Calculated properties

## AlCl2I adsorbate on Al/Cu-terminated η2-CuAl(001) slab (axes b < c < a)
rev-vdW-DF2 results
smallest bond length between Al of the adsorbate and Cu of the surface: 2.34 Å
shortest adsorbate-surface Al-Al bond length: 3.06 Å
smallest bond length between Cl of the adsorbate and Al of the surface: 2.40 Å
intramolecular Al–Cl bond length of the adsorbed species: 2.32 Å
intramolecular Al–I bond length of the adsorbed species: 2.52 Å